Simulation summary

At the DFT-PBEsol level, a (010) slab of Ti₇Nb₃ (C2/m, #12) (9.2-Å-thick slab) shows a ⟨dNN⟩ of 2.650 Å, a separation of the film's two opposite outermost atomic planes of 6.804 Å and a shortest nearest-neighbor distance of 2.593 Å.
At the hybrid DFT (HSE06) level, the point defect W_Mo in Nb₂MoSi₂ (P4/mbm, #127) (substitution level 1/6) shows an electronic DOS in a window of about ±0.4 eV centered on the Fermi energy of 0.460 states/eV per atom.
According to PET-OMAD-S+D3(BJ) (machine-learned potential), YInI₆ (C2, #5) has an enthalpy of formation of -1.31 eV atom⁻¹.
According to r2SCAN+D3(BJ)-ATM, a (101) slab of Ti₃InAl₂ (P4/mmm, #123) (8.4-Å-thick slab) has a surface formation energy of 2.07 J/m^2.
According to DFT-PBEsol, SrCaAg (I4mm, #107) has an enthalpy of formation of -0.17 eV atom⁻¹.
At the DFT (LDA) level, SrCo2Ga5 (Immm) shows an electronic DOS in a window of about ±0.4 eV centered on the Fermi energy of 0.603 states/eV per atom.
According to r2SCAN+D3(BJ), a (101̄1) slab of Ba₂Ca₇ (P3̄1m, #162) (10.1-Å-thick slab) has an E_vac − EF of 2.44 eV.
At the DFT (r2SCAN) level, the (001) surface of Fe3Pt2Pd (P2/m) (19.6 Å film) shows a net spin moment of 1.75 μB per atom.
According to DFT (LDA), a (010) slab of MoNiB₂ (P2₁/m, #11) (7.6-Å-thick slab) has an electronic DOS in a window of about ±0.2 eV centered on the Fermi energy of 0.485 states/eV per atom.
At the r2SCAN+rVV10 level, the point defect Fe_Sn in NbSnS₂Se₂ (P3̄m1, #164) (substitution level 1/4) (remark: doubtful: the run may have ended in a false, metastable or unconverged electronic or spin state) shows an average of the 6 shortest interatomic distances from the doping site of 2.339 Å.
According to DFT (r2SCAN), a neutral Se interstitial in PbCd5S3Se3 (Cm) (36-atom cell, from the pure elements) has a formation energy of 0.96 eV.
At the DFT (r2SCAN) level, F substituting for N in CaRhN (P4/mmm) (1 in 8) shows an electronic DOS in a window of about ±0.4 eV centered on the Fermi energy of 0.477 states/eV per atom.